Task: estimate the rev-vdW-DF2 result for adsorbed OH on Si-terminated TaSi₂(101̄2).
Answer: net Bader charge on the adsorbate -0.79 e, work function change on adsorption (one adsorbate per 1.53 nm²) -0.32 eV and highest harmonic wavenumber of the adsorbate 3654 cm-1

Task: estimate the ωB97M-V//ωB97X-D3(BJ) result for gaseous ReO(NH2) (name: amidooxorhenium) (remark: the singlet is spin-contaminated, so the true gap is probably about twice this).
Answer: electronic energy of the singlet relative to the triplet 0.33 eV

Task: estimate the HSE06 on r2SCAN geometries result for Bi-substituted Si₃Ge (P-4m2, 12.5% of the Ge sublattice, dopant concentration 1.5×10²¹ cm⁻³) (ordered alloy, neutral dopants in a periodic supercell, undoped r2SCAN lattice parameters, without SOC) (remark: not checked against measurements; the Fermi level is uncertain; the sampled k-points may miss some valleys).
Answer: Fermi level above the conduction band edge 0.758 eV

Task: estimate the HISS result for one Zn atom replacing In in the vicinity of the bixbyite-type In₂O₃(001)/amorphous Al₂O₃ interface (3.9 Å inside the bixbyite In₂O₃ layer, measured from interface 1) (remark: one site in one model; the same calculation in HSE06 missed its lab check).
Answer: transition level above valence band of bixbyite In2O3 (+1/-1) 1.39 eV